According to r2SCAN + T-matrix and Boltzmann transport, a Sc_C center in 3C-SiC (defect charge +3, off-center Sc resembling an interstitial next to a vacancy, scattering by free carriers excluded, 1e20 defects per cm³) (remark: this method missed its lab check on dopants that give free carriers; the defect's scattering is probably a little low; rough, as an atom is too loosely held to be harmonic) has a phonon thermal conductivity at 300 K with defect-induced force-constant changes but no mass difference of 165 W/m·K.